{"formula": "monoclinic Cu2SbNS8", "sg": "No. 5", "xc": "r2SCAN+D3(BJ)", "E_f [eV atom⁻¹]": 0.18}
{"formula": "cubic CoSbTe", "sg": "No. 198", "xc": "r2SCAN", "E_f [eV atom⁻¹]": -0.15}
{"formula": "trigonal PbHgS", "sg": "No. 156", "xc": "PBEsol+D3(BJ)", "remark": "doubtful: it includes the strain energy of another functional's geometry", "E_f [eV atom⁻¹]": -0.27}
{"formula": "tetragonal In2SeCl4", "sg": "No. 139", "xc": "SCAN+rVV10", "E_f [eV atom⁻¹]": -0.70}
{"formula": "hexagonal GaPtTi", "sg": "No. 194", "xc": "HSE06", "E_f [eV atom⁻¹]": -0.95}
{"formula": "tetragonal Al3Ni2Ru", "sg": "No. 123", "xc": "r2SCAN", "E_f [eV atom⁻¹]": -0.71}
{"formula": "tetragonal KCsS", "sg": "No. 131", "xc": "PBEsol+D3(BJ)", "E_f [eV atom⁻¹]": -1.16}
{"formula": "monoclinic ordered In1.5Ga0.5NSb", "sg": "No. 12", "xc": "PET-OMat-S (machine-learned potential)", "E_f [eV atom⁻¹]": 0.40}